Calculated properties

* IrH(PF3)4/SiH3N(CH3)2 thermal ALD process for IrSi on Si-terminated IrSi(011) (b < a < c), doses: 10 Pa for 2 s then 100 Pa for 10 s, with 5 s purges: a mean-field microkinetic model on rev-vdW-DF2 (worse than guessing on published processes) (remark: this model missed its lab check; growth from the precursor alone may be false; no growth of IrSi, with solid Si3N4 favoured; that may be false, as this functional puts deposition too far uphill) net Ir growth per cycle (100 °C) 0.00 atoms/nm², net Si growth per cycle (100 °C) 0.00 atoms/nm²
* single Rh adatom on β-Si3N4(0001) with 6.0 Si-H and 6.0 NH per nm², surface reactions not excluded: HSE06+D3(BJ)//r²SCAN+rVV10 (remark: the same calculation in r2SCAN+rVV10 missed its lab check; it reacts with the surface, and a lower structure may well be missing) binding energy against the free atom (positive if bound) 2.84 eV
* HfSiO4 (space group I41/amd), In on Hf's site, in the growth that favours it most, with chemical potentials relative to the elements of -2.98 eV for In and -9.33 eV for Hf: r²SCAN with HSE06 band edges (remark: not checked against measurements) formation energy with Fermi level at valence band top (charge +1) 2.73 eV, formation energy with Fermi level at valence band top (charge -1) 3.43 eV, formation energy with Fermi level in mid gap -0.19 eV
* clean (100)-oriented MgO surface, Ga atom (bonded to 3 C, and to O of the surface) of intact adsorbed GaMe3, surface coverage 0.71 nm⁻²: r²SCAN ΔSCF on r²SCAN+rVV10 geometries (remark: not checked against measurements) core-level Ga 2p3/2 binding-energy shift (relative to Ga bonded to 3 C in gaseous GaMe3) -2.22 eV, initial-state part of the Ga 2p3/2 shift (relative to Ga bonded to 3 C in gaseous GaMe3) -1.08 eV, final-state (screening) part of the Ga 2p3/2 shift (relative to Ga bonded to 3 C in gaseous GaMe3) -1.14 eV
* breaking of the Si-N bond in a cluster model of SiCN, Si(CH3)(NH2)2-NHSiH3, on reaction with HF in the aqueous phase, 3 additional explicit water molecules, 1 M etchant, associative mechanism: PBE0-D3(BJ)/SMD//B3LYP-D4 (remark: this method missed its lab check; probably overstates the barrier, as another protonated group would leave first; ωB97M-V's Si-N barriers are far below those from measured etch rates) Gibbs energy barrier at 25 °C (largest rise from the reactants or any minimum reached first, even off the path) 64.9 kJ/mol, log10 of the Eyring rate per bond in s⁻¹ (25 °C, 1 mol/L of etchant) 1.4
* the gas-phase reaction Ni(CO)3(NH3) → Ni(CO)3 + NH3: a collision-limit estimate on PBE0-D3(BJ) (remark: not checked against measurements) log10 of an upper bound on the high-pressure rate constant in s⁻¹ (200 °C) 10.6, log10 of an upper bound on the high-pressure rate constant in s⁻¹ (300 °C) 11.7, log10 of an upper bound on the high-pressure rate constant in s⁻¹ (400 °C) 12.5
* dissociation of adsorbed SiH4 into adsorbed SiH3 and H on O-precovered Ru(0001) (7.9 O atoms per nm²), 1.02 nm² surface supercell: RPBE//rev-vdW-DF2 reverse activation barrier from the separately adsorbed products 0.10 eV, energy of the transition state relative to the gas-phase reactant -1.00 eV
* iron–tellurium neutral-atom pair in isolation, lowest state found, impact parameter b = 0, vs. Ecm: scalar-relativistic PBE0 (remark: not checked against measurements) distance of closest approach (at 1 eV) 1.846 Å, distance of closest approach (at 3 eV) 1.762 Å, distance of closest approach (at 10 eV) 1.596 Å, distance of closest approach (at 30 eV) 1.381 Å, distance of closest approach (at 100 eV) 1.107 Å, distance of closest approach (at 300 eV) 0.862 Å
* ferroelectric Pca2_1 Hf0.5Zr0.5O2(001) film sandwiched between Mo(110) electrodes under short-circuit conditions, 8 cation planes thick, ordered alloy, bcc Mo strained to fit the film, abrupt single-domain model, polarization counted from cubic fluorite, with 1/2 O added and 1/2 H added for each outermost cation at its top interface, polarized toward the top interface: RPBE on r²SCAN+rVV10 geometries (remark: not checked against measurements) out-of-plane electric field in the film (negative if it opposes the polarization) -0.5 MV/cm
* Mo(110) (clean surface), Mo(CO)6 adsorbed on a full inhibitor layer of CF3COOH (bound by CF3COOH → C2OF3* + O* + ½ H2; 3.9 per nm²), 1.54 nm² surface unit cell: transition-state theory on r²SCAN+rVV10 (remark: not checked against measurements; with estimated vibrations) Arrhenius activation energy of molecular desorption (250 °C) 0.53 eV, log10 of the prefactor of molecular desorption in s⁻¹ (250 °C) 16.4, log10 of the rate constant of molecular desorption in s⁻¹ (150 °C) 10.0, log10 of the rate constant of molecular desorption in s⁻¹ (250 °C) 11.3, log10 of the rate constant of molecular desorption in s⁻¹ (350 °C) 12.1
* α-quartz SiO2 (space group P3221, #154), fluorine interstitial complexed with the hydrogen interstitial, charge 0, atom: O with 1 H at 0.97 Å and 1 Si at 1.65 Å, 1.0 Å from the defect: HSE06 ΔSCF on r²SCAN geometries (remark: such values missed their lab check) core-level O 1s binding-energy shift (relative to the perfect crystal) 0.57 eV
* short-circuited SrVO3(001)/HfO2(001)/SrVO3(001) capacitor with a polar Pca2_1 film and VO2-terminated electrodes, 8 cation planes thick, cubic perovskite SrVO3 strained to fit the film, abrupt single-domain model, polarization counted from cubic fluorite: r²SCAN+rVV10 (remark: not checked against measurements; the electrode is strained by up to 7.2%; an electrode reconstructed; sensitive to spin) electric displacement field in the film's middle 63.2 μC/cm²
* anatase TiO2 with 1 Be for Ti and 2 Sb for Ti in 8 formula units, lowest arrangement found, stress-free, space group P1, the ideal anatase cell's axes a ≤ b: GGA-PBEsol (remark: not checked against measurements) lattice constant a 3.818 Å, lattice constant b 3.818 Å, lattice constant c 9.714 Å, volume per formula unit 35.40 Å³, largest deviation of a cell angle from 90° 1.0 degrees
* cleavage of hydrogen from surface-bound CH3CH2CH, with CH3CH2C and H both staying adsorbed, on tetragonal MoSi2(112) terminated by silicon: harmonic transition-state theory on r²SCAN+rVV10//rev-vdW-DF2 (remark: the same calculation in rev-vdW-DF2 missed its lab check on barriers) log10 of the forward rate constant in s⁻¹ (200 °C) 5.6, log10 of the forward rate constant in s⁻¹ (300 °C) 6.9, log10 of the forward rate constant in s⁻¹ (400 °C) 7.8, log10 of the backward rate constant in s⁻¹ (300 °C, per site at unit coverages) 2.9
* near-interfacial V_O in an amorphous Al2O3/InGaZnO4 bilayer, both layers amorphous, 2.4 Å into the amorphous InGaZnO4 from interface 1, total charge +2, reaction: H in the O vacancy + H on a nearby anion → the vacancy + H2: HSE06 + transition-state theory with a kT/h prefactor (remark: one path at one site in one model; the reactants have a lower arrangement; not checked against measurements) log10 of the zero-point-corrected forward rate per second (at 125 °C) 0.6, log10 of the zero-point-corrected forward rate per second (at 400 °C) 5.8
* the first intermediate in the aqueous cleavage of the Si-O bond of Si(OH)3-OSi(OH)3 (a cluster model of SiO2) by water, 2 further explicit waters, in pure water, associative path; at this point: adduct: ωB97M-V/SMD//B3LYP-D4 Si-O Wiberg bond order (bond to the leaving group) 0.67, intrinsic atomic orbital charge on the central Si 1.89 e, intrinsic atomic orbital charge on the leaving O -1.03 e